Simulation summary

Rb2NpSe3 [C2/m]; r2SCAN+rVV10; largest spin moment within a sphere: 3.08 μB
tetragonal Ba3Cu2HgO6 [#123]; r2SCAN+U; largest spin moment within a sphere: 0.55 μB
Yb2ZnOsO6 [C2/m]; r²SCAN; largest spin moment within a sphere: 1.30 μB
cubic Sr2CoZrO6 [#225]; r2SCAN+U; largest spin moment within a sphere: 0.97 μB